First-principles data

| crystal | space group | system | experimental value | method | remark | result |
|---|---|---|---|---|---|---|
| chalcopyrite CuGaSe2 | I-42d | Au substituting for Cu, 1 in 10 | undoped CuGaSe2 (chalcopyrite, I-42d): band gap 1.73 eV (low temperature) | DFT-HSE06 | - | calculated widest gap in the density of states around EF 1.241 eV; calculated energy gap between occupied and unoccupied states 1.241 eV |
| Ti2MnIr2NiAl2 | #115 | substitutional platinum impurity at the iridium site (Pt_Ir) (site 1 of 2), 1 of 8 replaced | - | optB88-vdW | - | near-Fermi-level density of states (DOS, window half-width ≈ 0.4 eV) 0.444 states/eV per atom |
| Hf4TaN4 | #87 | (100) slab, 14.0 Å thick | - | DFT-r2SCAN | - | mean nearest-neighbor separation 2.159 Å; slab thickness between the outermost nuclei 13.35 Å; shortest interatomic distance 2.067 Å |
| Ti2ZnSb3 | #115 | substitutional gold impurity at the zinc site (Au_Zn), 1 of 4 replaced | - | DFT-HSE06 | - | substitutional energy 0.12 eV |
| Ta2Mo | #139 | - | - | r2SCAN+SOC | doubtful: it includes the strain energy of another functional's geometry | formation enthalpy -0.16 eV per atom |
| Zr4CoPd | #124 | neutral zirconium-on-palladium antisite defect (Zr_Pd), 24-site supercell, all Δμ = 0 relative to the elemental phases | - | PET-OMat-S (machine-learned potential) | - | E_f 2.28 eV |
| Co4PtNi | P6/mmm | (11-20) surface, 8.0 Å film | - | PET-OMat-S (machine-learned potential) | - | specific surface energy 1.98 J/m2 |
| B2 iron monosilicide | - | substitutional indium impurity at the silicon site (In_Si), 1 of 16 replaced | - | WC | doubtful: the average over energy may be far from the value at the Fermi level itself, and can even change the other way | near-Fermi-level density of states (DOS, window half-width ≈ 0.4 eV) 0.321 states/eV per atom |
| GdPd2Si | #62 | - | - | HISS | - | net spin moment 1.79 μ_B/atom |
| AgHg2AlTe4 | #121 | substitutional lead impurity at the silver site (Pb_Ag), 1 of 4 replaced | - | LAK | doubtful: it includes the strain energy of another functional's geometry | substitutional energy 0.37 eV |
| rhombohedral Bi2Te3 | R-3m | sheet, 3 layers | - | r2SCAN+D3(BJ) | - | conduction-band effective mass 0.10 m_e |
| AgCuHgSiSe4 | I-4 | Ga substituting for Hg, 1 in 4 | - | vdW-DF2 | - | calculated energy gap between occupied and unoccupied states 0.000 eV |
| orthorhombic perovskite YGaO3 | - | substitutional strontium impurity at the yttrium site (Sr_Y), 1 of 8 replaced | - | r2SCAN+rVV10 | - | calculated widest gap in the density of states around EF 4.638 eV; calculated energy gap between occupied and unoccupied states 0.000 eV |
| BaCuCrTe3 | #11 | (010) slab, 8.4 Å thick | - | HISS | - | net spin moment 0.50 μ_B/atom |
| Cs2YbCl4 | #139 | (100) slab, 10.6 Å thick | - | DFT-PBEsol | - | electron affinity χ 1.36 eV |
| TaW2Mo8 | C2/m | (001) surface, 11.9 Å film | - | DFT-HSE06 | doubtful: it includes the strain energy of another functional's geometry | specific surface energy 3.68 J/m2 |